First-principles data

rutile SnO2(110), hydroxylated (terminal OH: 4.7 nm⁻², bridging OH: 4.7 nm⁻²), reaction O-H* + Ru(tmm)(CO)3 → O-Ru(CO)3(tmm·H)* (Ru(tmm)(CO)3 = tricarbonyl(trimethylenemethane)ruthenium) at a full inhibitor layer of (dimethylamino)trimethylsilane (bound by SiMe3(NMe2) + H* → SiC3H9* + C2H7N; 2.3 per nm²), less one molecule per cell,, surface cell area 1.29 nm²
functional: r2SCAN+rVV10
remark: sensitive to the slab's thickness
reacting H-C distance at the transition state: 1.31 Å
reacting Ru-O distance at the transition state: 3.26 Å
reacting O-H distance at the transition state: 1.48 Å
reacting Ru-C distance at the transition state: 2.37 Å

a-Si3N4 with 4.3 NH2/nm² and 4.3 NH/nm², reaction [C2H4S2]H* + Ru(EtCp)2 → [C2H4S2]Ru(EtCp)* + EtCpH (Ru(EtCp)2 = bis(ethylcyclopentadienyl)ruthenium) at a full inhibitor layer of 1,2-ethanedithiol (bound by ethanedithiol + NH2* → C2H5S2* + NH3; 3.4 per nm²), less one molecule per cell,, surface cell area 1.16 nm²
functional: r2SCAN+rVV10
remark: one patch of a glass that a learned potential made; the reference layer relaxed to a lower form; the slab has a lower form
reacting H-C distance at the transition state: 1.47 Å
reacting Ru-S distance at the transition state: 2.35 Å
reacting S-H distance at the transition state: 1.60 Å
reacting Ru-C distance at the transition state (shortest of 5): 2.15 Å
reacting Ru-C distance at the transition state (longest of 5): 3.14 Å

amorphous SiO2 with 4.1 OH per nm², reaction O-H* + RuCpEt(CO)2 → O-RuEt(CO)2* + CpH (RuCpEt(CO)2 = dicarbonyl(cyclopentadienyl)(ethyl)ruthenium) at a full inhibitor layer of acetic acid (bound by AcOH + OH* → C2H3O2* + H2O; 3.4 per nm²), 1.45 nm² cell
functional: r2SCAN+rVV10
remark: one patch of a glass that a learned potential made; the slab has a lower form
reacting H-C distance at the transition state: 1.39 Å
reacting Ru-O distance at the transition state: 2.52 Å
reacting O-H distance at the transition state: 1.26 Å
reacting Ru-C distance at the transition state (shortest of 5): 2.49 Å
reacting Ru-C distance at the transition state (longest of 5): 3.56 Å

bare (0001) face of cobalt, reaction [C6H5N]H* + CoCp(CO)2 → [C6H5N]Co(CO)2* + CpH (CoCp(CO)2 = dicarbonyl(cyclopentadienyl)cobalt) at a full inhibitor layer of aniline (bound by aniline → C6H6N* + ½ H2; 2.0 per nm²), surface cell area 1.47 nm²
functional: r2SCAN+rVV10
reacting H-C distance at the transition state: 1.39 Å
reacting Co-N distance at the transition state: 2.01 Å
reacting N-H distance at the transition state: 1.35 Å
reacting Co-C distance at the transition state (shortest of 5): 2.67 Å
reacting Co-C distance at the transition state (longest of 5): 3.85 Å

pristine TiN(100), reaction [C6H5N]H* + NiCp2 → [C6H5N]Ni(C5H5)* + CpH (NiCp2 = bis(cyclopentadienyl)nickel) at a full inhibitor layer of aniline (bound by aniline → C6H6N* + ½ H2; 4.5 per nm²), less one molecule per cell,, surface cell area 1.78 nm²
functional: r2SCAN+rVV10
remark: a spectator ligand has slipped on or left its metal
reacting H-C distance at the transition state: 1.32 Å
reacting Ni-N distance at the transition state: 2.05 Å
reacting N-H distance at the transition state: 1.40 Å
reacting Ni-C distance at the transition state (shortest of 5): 2.22 Å
reacting Ni-C distance at the transition state (longest of 5): 3.19 Å

amorphous Al2O3 film surface with an areal OH density of 7.2/nm², reaction O-H* + InMe3 → O-InMe2* + CH4 (InMe3 = trimethylindium) at a full inhibitor layer of aniline (bound by aniline + OH* → C6H6N* + H2O; 4.5 per nm²), less one molecule per cell,, surface cell area 1.11 nm²
functional: r2SCAN+rVV10
remark: one patch of a glass that a learned potential made; the slab has a lower form
reacting H-C distance at the transition state: 1.48 Å
reacting In-O distance at the transition state: 2.33 Å
reacting O-H distance at the transition state: 1.18 Å
reacting In-C distance at the transition state: 3.36 Å

amorphous HfO2 film surface with an areal OH density of 6.7/nm², reaction O-H* + LaCp3 → O-La(C5H5)2* + CpH (LaCp3 = tris(cyclopentadienyl)lanthanum) at a full inhibitor layer of butanethiol (bound by BuSH + OH* → C4H9S* + H2O; 3.3 per nm²), less one molecule per cell,, surface cell area 1.19 nm²
functional: r2SCAN+rVV10
remark: one patch of a glass that a learned potential made
reacting H-C distance at the transition state: 1.29 Å
reacting La-O distance at the transition state: 2.41 Å
reacting O-H distance at the transition state: 1.40 Å
reacting La-C distance at the transition state (shortest of 5): 2.95 Å
reacting La-C distance at the transition state (longest of 5): 3.01 Å

bare Ru(10-10), reaction [C6H5N]H* + Ru(EtCp)2 → [C6H5N]Ru(EtCp)* + EtCpH (Ru(EtCp)2 = bis(ethylcyclopentadienyl)ruthenium) at a full inhibitor layer of aniline (bound by aniline → C6H6N* + ½ H2; 3.3 per nm²), 0.92 nm² cell
functional: r2SCAN+rVV10
remark: a spectator ligand has slipped on or left its metal; an unconfirmed saddle; r2SCAN+rVV10's magnetism here may be an artefact
reacting H-C distance at the transition state: 2.17 Å
reacting Ru-N distance at the transition state: 2.15 Å
reacting N-H distance at the transition state: 1.58 Å
reacting Ru-C distance at the transition state (shortest of 5): 2.14 Å
reacting Ru-C distance at the transition state (longest of 5): 2.19 Å